{"formula": "Cr2TeO6", "sg": "P42/mnm", "case": "start: r²SCAN", "xc": "DFT (r2SCAN)", "r²SCAN bandgap before the G₀W₀ correction [eV]": 1.73}
{"formula": "inverse trirutile Cr₂WO₆", "case": "start: r²SCAN", "xc": "DFT (r2SCAN)", "r²SCAN bandgap before the G₀W₀ correction [eV]": 1.22}
{"formula": "CrVO₄-III", "case": "start: r²SCAN", "xc": "DFT (r2SCAN)", "r²SCAN bandgap before the G₀W₀ correction [eV]": 1.97}